First-principles data

DFT-HSE06 predicts that Cs2 Cu2 Te4 Zr1 (C222) has a formation energy per atom of -0.88 eV/atom.
DFT-HSE06 gives Cd4 Pb1 Te5 (Imm2) a formation energy per atom of -0.50 eV/atom.
SevenNet-l3i5 (machine-learned potential) gives B1 Ba1 Ca1 O6 Ru1 (F-43m) (remark: not the ground state) a formation energy per atom of -1.58 eV/atom.
RPA@r2SCAN gives Nb1 Rh1 (P4/mmm) (remark: doubtful: it includes the strain energy of another functional's geometry) a formation energy per atom of -0.43 eV/atom.